## Ga at the Σ9 (221)[1-10] symmetric tilt grain boundary in bcc Mo, one solute atom per 0.89 nm²
r2SCAN results
remark: only its sign was checked against measurements
Rice-Wang embrittlement energy per solute atom, signed negative for embrittlers and positive for cohesion enhancers, solute at its lowest-energy site on either fracture surface: -0.64 eV
ΔW_sep (solute at its lowest-energy fracture-surface site): -0.11 J/m^2

## Ta impurity in the Σ5 (001) twist GB of fcc Cu, Γ = 1/0.64 atoms/nm²
r2SCAN results
remark: only its sign was checked against measurements
change in ideal work of separation per segregant atom, Rice-Wang thermodynamic model, segregant remaining at its as-fractured site (negative if embrittling): 1.26 eV
ΔW_sep (solute at its as-cleaved surface site): 0.32 J/m^2

## V at the Cu(111)/TiN(111) coincidence interface with Ti-terminated TiN, area per solute 0.66 nm², supercell with 4:3 surface cells, rotation angle 30°, in-plane strains in TiN of -2.4% and -2.4%
r2SCAN results
remark: this method missed its lab check; an idealized interface, with no sites tried inside the TiN; the conductor would break within itself first
change in ideal work of separation per segregant atom, Rice-Wang thermodynamic model, segregant on the Cu fracture surface (negative if embrittling): 0.43 eV
W_sep(segregated) − W_sep(clean), solute on the Cu free surface: 0.10 J/m^2

## Mn_Ni substitutional defect at the Σ11 (113) symmetric [1-10]-tilt grain boundary in fluorite NiSi2, Γ = 1/0.72 atoms/nm²
r2SCAN results
remark: not checked against measurements; the cut leaves faces that lie above the crystal's plain ones
change in ideal work of separation per segregant atom, Rice-Wang thermodynamic model, segregant remaining at its as-fractured site (negative if embrittling): 0.24 eV
ΔW_sep (solute at its as-cleaved surface site): 0.05 J/m^2
FS segregation energy of the solute from a substitutional site in bulk NiSi2, solute remaining at the site exposed by cleavage (negative = bound): 0.87 eV